DFT results

KAg11V4O16 (potassium silver vanadium oxide) (Pbca) was studied in B3LYP, where its volume equals 16.0 Å³ per atom.
When CuN3 (I41/a) is measured, the band gap is 4.17 eV. Within r2SCANh, alpha-CuN3 is found to have a calculated band gap of 2.33 eV.